{"compound": "ordered ZnS0.5Te0.5", "space_group": "P3m1", "system": "antimony dopant on a zinc site (Sb_{Zn}) (site 1 of 8), substitution level 1/24", "method": "DFT (r2SCAN)", "net μ_spin per cell [μ_B]": 1, "largest local magnetic moment (spin contribution) [μ_B]": 0.339}
{"compound": "SiGe3N4O2", "space_group": "P1", "system": "neutral N vacancy (site 4 of 4), 30-atom cell", "method": "mBJ", "net μ_spin per cell [μ_B]": 1, "largest local magnetic moment (spin contribution) [μ_B]": 0.274}
{"compound": "Al2ScB3N6", "space_group": "Cm", "system": "oxygen dopant on a nitrogen site (O_{N}) (site 3 of 6), 16.7% O-doped", "method": "mTASK", "net μ_spin per cell [μ_B]": 1, "largest local magnetic moment (spin contribution) [μ_B]": 0.459}
{"compound": "ordered In0.875Ga0.125As0.75Sb0.25", "space_group": "Pm", "system": "neutral indium-site vacancy (V_{In}) (site 2 of 7), 32 atoms per supercell", "method": "SOGGA", "remark": "doubtful", "net μ_spin per cell [μ_B]": 0.488, "largest local magnetic moment (spin contribution) [μ_B]": 0.034}